Q: What does DFT (PBEsol) give for NaNCO [R3m, rhombohedral] ((0001)-plane biaxial strain: -2.4%)?
A: The ε(0) is 4.3.

Task: estimate the HSE06+D3 result for InS [P63/mmc].
Answer: average electron effective mass 0.20 mₑ
Measurements on InS (orthorhombic, Pnnm) find an electron mass of 0.4 m_e.